As2PS6 (space group P-31m, trigonal) / PBEsol+D3(BJ) (remark: doubtful: the cell and its end members may not have kept one structure) / formation energy referenced to the P-3m1 phases of AsS2 and PS2: -11.57 meV/atom